First-principles data

DFT (LDA) predicts that MnFeRhGe in F-43m, cubic ((111) plane strained biaxially by -1.6%) has an orbital contribution to the magnetic moment of the most magnetic element of 0.037 μB.

DFT-r2SCAN predicts that WMn2AlB4 in Pmmm, orthorhombic (remark: doubtful) has an orbital contribution to the magnetic moment of the most magnetic element of 0.005 μB.

DFT-r2SCAN gives Cr3Co in Pm-3n, cubic (remark: doubtful) an orbital contribution to the magnetic moment of the most magnetic element of 0.062 μB.

DFT-r2SCAN predicts that VMnCoPd in Pmmm, orthorhombic (remark: doubtful) has an orbital contribution to the magnetic moment of the most magnetic element of 0.013 μB, a polycrystalline Poisson's ratio ν (Hill average) of 0.279, a longitudinal wave speed cL in a polycrystal of 5.341 km s⁻¹, a polycrystalline shear wave velocity of 2.956 km s⁻¹ and a θD^el of 412.6 K.

DFT-PBEsol gives B2 CoFe in Pm-3m (+1.6% uniaxial strain along [001], other dimensions held) an orbital contribution to the magnetic moment of the most magnetic element of 0.056 μB, a total energy per atom referenced to zero strain of 2.233 meV atom⁻¹ and a tension-positive uniaxial stress of 4.615 GPa.

DFT (LDA) gives CoCu2 in P-3m1 (+3% biaxial strain in the (0001) plane) an orbital contribution to the magnetic moment of the most magnetic element of 0.090 μB.

DFT-r2SCAN predicts that VFeCoNi in Pmmm (remark: doubtful) has an orbital contribution to the magnetic moment of the most magnetic element of 0.048 μB, a polycrystalline Poisson's ratio ν (Hill average) of 0.248, a longitudinal wave speed cL in a polycrystal of 6.330 km s⁻¹, a polycrystalline shear wave velocity of 3.662 km s⁻¹ and a θD^el of 539.4 K.

DFT-PBEsol gives Hf2FeAl in P4/mmm, tetragonal an orbital contribution to the magnetic moment of the most magnetic element of 0.042 μB, a polycrystalline Poisson's ratio ν (Hill average) of 0.359, a longitudinal wave speed cL in a polycrystal of 4.188 km s⁻¹, a polycrystalline shear wave velocity of 1.964 km s⁻¹ and a θD^el of 257.3 K.

DFT (LDA) predicts that Fe2CoGe in F-43m, cubic ((110) plane strained biaxially by +2%) has an orbital contribution to the magnetic moment of the most magnetic element of 0.048 μB, a total energy per atom referenced to zero strain of 10.05 meV atom⁻¹ and an average of the two in-plane principal stresses (tension taken as positive) of 7.635 GPa.

DFT-PBEsol predicts that Heusler MnCo2Sn (uniaxially strained by +3% along [110], zero transverse strain) has an orbital contribution to the magnetic moment of the most magnetic element of 0.020 μB, a total energy per atom referenced to zero strain of 10.88 meV atom⁻¹ and a tension-positive uniaxial stress of 8.876 GPa.

DFT-r2SCAN predicts that Mn3Sn in P63/mmc, hexagonal (remark: doubtful) has an orbital contribution to the magnetic moment of the most magnetic element of 0.005 μB.

DFT-r2SCAN predicts that TaIrCo4 in F-43m (-0.75% biaxial strain in the (001) plane) (remark: doubtful) has an orbital contribution to the magnetic moment of the most magnetic element of 0.069 μB, a total energy per atom referenced to zero strain of 1.674 meV atom⁻¹ and an average of the two in-plane principal stresses (tension taken as positive) of -2.851 GPa.

DFT (LDA) gives Fe3GaZn2 in P4/mmm, tetragonal (remark: doubtful: it relaxed to a cell whose proportions differ from the given one's by over 8%) an orbital contribution to the magnetic moment of the most magnetic element of 0.064 μB and a polycrystalline Poisson's ratio ν (Hill average) of 0.348.

DFT (LDA) gives MnRhCoGe in F-43m, cubic (uniaxial strain ε = +1% along [111]) an orbital contribution to the magnetic moment of the most magnetic element of 0.019 μB, a total energy per atom referenced to zero strain of 1.035 meV atom⁻¹ and a tension-positive uniaxial stress of 2.719 GPa.

DFT-PBEsol gives Fe2ZnSi in P4/mmm, tetragonal (uniaxially strained by +4.5% along [001], zero transverse strain) an orbital contribution to the magnetic moment of the most magnetic element of 0.034 μB, a total energy per atom referenced to zero strain of 16.39 meV atom⁻¹ and a tension-positive uniaxial stress of 10.23 GPa.

DFT-PBEsol gives Sc2FeCo in P4/mmm, tetragonal an orbital contribution to the magnetic moment of the most magnetic element of 0.050 μB.